Calculated properties

We ran r2SCAN+rVV10 on substitutional Ti on the Sc sublattice at the Al3Sc(111)/bilayer graphene coincidence interface (lowest-energy site, 1 solute per 0.87 nm², 3:16 surface-cell match, 30° rotation, graphene strained 1.8% and 1.8%) (remark: an idealized interface, with no sites tried inside the graphene) and found that its shortest Ti-Al distance from the solute is 2.69 Å, its net atomic charge of the Ti solute (Bader) is 0.94 e and its titanium solute atomic volume from Voronoi analysis is 19.5 Å^3. When Ti at the Σ11 (332)[1-10] symmetric tilt grain boundary in fcc Al (most stable site, one solute atom per 1.12 nm²) is calculated with r²SCAN (remark: may depend on the cell's size), the shortest Ti-Al distance from the solute is 2.71 Å, the net atomic charge of the Ti solute (Bader) is 0.90 e and the titanium solute atomic volume from Voronoi analysis is 15.6 Å^3.